Calculated properties

Calculations on an O atom (bonded to 3 Ga; 3.24 Å from the defect) at an O vacancy holding one H (charge -1; as H on metal; the missing O was bonded to 2 Ga and 2 Zn; nearest metals Ga at 1.6 Å, Ga at 2.1 Å, Zn at 2.4 Å, Zn at 3.3 Å and Zn at 3.4 Å) in amorphous GaZnO_x (Ga/Zn = 2/1) with r²SCAN (remark: such values missed their lab check; a learned potential made the glass; metals trap two of the electrons; includes a lasting rearrangement of the glass) yield a quadrupole coupling C_Q of ¹⁷O of 6.27 MHz and a field-gradient asymmetry η of 0.20.

With LAK on r²SCAN geometries, we obtain for an O atom (bonded to 2 Ga and 1 Zn; 3.67 Å from the defect) at interstitial H (charge +1; as a hydroxyl; nearest metals Ga at 2.4 Å, Ga at 2.4 Å, Ga at 2.5 Å, Ga at 2.9 Å and Zn at 3.1 Å) in amorphous GaZnO_x (Ga/Zn = 5/1) (remark: such values missed their lab check; a learned potential made the glass) a quadrupole coupling C_Q of ¹⁷O of 5.84 MHz.

Calculations on an O atom (bonded to 2 In and 1 Zn at 1.93 to 2.12 Å) in amorphous In-Ga-Zn oxide (In:Ga:Zn = 4:1:1) (defect-free, quenched sample 7) with HSE06 on r²SCAN geometries (remark: such values missed their lab check; a learned potential made the glass) yield a quadrupole coupling C_Q of ¹⁷O of 3.89 MHz.

Calculations on an O atom (bonded to 4 In; 2.54 Å from the defect) at an O vacancy (charge +2; the missing O was bonded to 4 In; nearest metals In at 2.3 Å, In at 2.5 Å, In at 2.6 Å, In at 2.9 Å and In at 3.2 Å) in amorphous mixed oxide of indium, gallium and zinc in the atomic proportions 3:2:1 with HSE06 on r²SCAN geometries (remark: such values missed their lab check; a learned potential made the glass) yield a quadrupole coupling C_Q of ¹⁷O of -1.29 MHz.

Calculations on an O atom (bonded to 4 In; 1.94 Å from the defect) at an O vacancy (charge +2; the missing O was bonded to 2 In and 1 Ga; nearest metals In at 2.0 Å, In at 2.1 Å, Ga at 2.4 Å, In at 2.9 Å and Ga at 3.4 Å) in amorphous InGaO_x (In/Ga = 2/1) with r²SCAN (remark: such values missed their lab check; a learned potential made the glass; includes a lasting rearrangement of the glass) yield a quadrupole coupling C_Q of ¹⁷O of -2.33 MHz and a field-gradient asymmetry η of 0.75.

With HSE06 on r²SCAN geometries, we obtain for an O atom (bonded to 3 Ga; 3.03 Å from the defect) at an O vacancy (charge 0; the missing O was bonded to 1 In and 2 Ga; nearest metals Ga at 1.5 Å, Ga at 1.7 Å, In at 2.2 Å, Ga at 3.5 Å and Ga at 3.6 Å) in amorphous InGaO_x (In/Ga = 1/5) (remark: such values missed their lab check; a learned potential made the glass) a quadrupole coupling C_Q of ¹⁷O of 5.38 MHz.

With r²SCAN, we obtain for an O atom (bonded to 2 Ga and 1 Zn; 3.15 Å from the defect) at an O vacancy holding one H (charge +1; as H on metal; the missing O was bonded to 3 Ga; nearest metals Ga at 1.8 Å, Ga at 2.0 Å, Ga at 2.5 Å, Ga at 3.4 Å and In at 3.6 Å) in amorphous mixed oxide of indium, gallium and zinc in the atomic proportions 1:4:1 (remark: such values missed their lab check; a learned potential made the glass) a quadrupole coupling C_Q of ¹⁷O of -5.07 MHz and a field-gradient asymmetry η of 0.61.

Calculations on an O atom (bonded to 2 In and 2 Zn; 2.90 Å from the defect) at an O vacancy (charge +2; the missing O was bonded to 1 In and 2 Zn; nearest metals In at 2.2 Å, Zn at 2.3 Å, Zn at 2.5 Å, In at 3.2 Å and In at 3.7 Å) in amorphous InZnO_x (In/Zn = 5/1) with HSE06 on r²SCAN geometries (remark: such values missed their lab check; a learned potential made the glass) yield a quadrupole coupling C_Q of ¹⁷O of 2.98 MHz.

With LAK on r²SCAN geometries, we obtain for an O atom (bonded to 3 In and 1 Ga; to 2 In and 1 Ga without the defect; 3.54 Å from the defect) at an O vacancy holding two H (charge 0; as one H on metal and a hydroxyl; the missing O was bonded to 3 In; nearest metals In at 2.0 Å, In at 2.2 Å, In at 2.3 Å, Zn at 3.0 Å and In at 3.2 Å) in non-crystalline InGaZnO4 (remark: such values missed their lab check; a learned potential made the glass; includes a lasting rearrangement of the glass) a quadrupole coupling C_Q of ¹⁷O of -2.40 MHz.

With r²SCAN, we obtain for an O atom (bonded to 1 In and 2 Ga; 2.96 Å from the defect) at an O vacancy holding one H (charge -1; as H on metal; the missing O was bonded to 3 Ga; nearest metals Ga at 1.6 Å, Ga at 2.1 Å, Ga at 2.9 Å, In at 3.1 Å and In at 3.4 Å) in amorphous InGaO_x (In/Ga = 1/2) (remark: such values missed their lab check; a learned potential made the glass; metals trap two of the electrons, and in HSE06 such forms are almost never as stable as charge +1; includes a lasting rearrangement of the glass; the sign means little, as η is near 1) a quadrupole coupling C_Q of ¹⁷O of -3.42 MHz and a field-gradient asymmetry η of 0.99.

With HSE06 on r²SCAN geometries, we obtain for an O atom (bonded to 1 In and 2 Ga at 1.87 to 2.11 Å) in amorphous mixed oxide of indium, gallium and zinc in the atomic proportions 2:3:1 (non-defective cell, melt-quench realization 3) (remark: such values missed their lab check; a learned potential made the glass) a quadrupole coupling C_Q of ¹⁷O of 6.24 MHz.

Calculations on an O atom (neighbours Zn at 1.95 Å (which has 4 O), Zn at 1.99 Å (4 O), Zn at 2.05 Å (4 O), Ga at 2.14 Å (4 O); 2.55 Å from the defect) at an O vacancy holding one H (charge +1; as H on metal; the missing O was bonded to 2 In, 1 Ga and 1 Zn; nearest metals Ga at 1.7 Å, In at 2.2 Å, In at 2.5 Å, Zn at 2.5 Å and Ga at 3.2 Å) in amorphous mixed oxide of indium, gallium and zinc in the atomic proportions 2:1:3 with LAK on r²SCAN geometries (remark: such values missed their lab check; a learned potential made the glass; the sign means little, as η is near 1) yield a quadrupole coupling C_Q of ¹⁷O of -1.29 MHz and a field-gradient asymmetry η of 0.97.